Calculated properties

formula, space group, method, result
trigonal UTa2C2, No. 164, r2SCAN meta-GGA, site magnetic moment (max.) 0.68 μB; saturation magnetization 0.06 T; unsigned degree of spin polarisation at EF 48 %; energy by which FM order is favored over the best competing order 6 meV per magnetic atom
MgMn2As2, Cm, r2SCAN meta-GGA, site magnetic moment (max.) 4.29 μB; saturation magnetization 0.00 T; energy by which FM order is favored over the best competing order -193 meV per magnetic atom